First-principles data

## low-density non-crystalline InGaZnO4 (mass density 5.53 g/cm³), O atom (bonded to 3 In and 1 Ga; 3.39 Å from the defect) at interstitial H (charge -1; as a hydroxyl; nearest metals In at 2.6 Å, In at 2.7 Å, In at 2.9 Å, Ga at 3.1 Å and In at 3.3 Å)
HSE06 on r2SCAN geometries results
remark: such values missed their lab check; a learned potential made the glass; metals trap two of the electrons, and in HSE06 such forms are almost never as stable as charge +1
quadrupole coupling C_Q of ¹⁷O: 3.38 MHz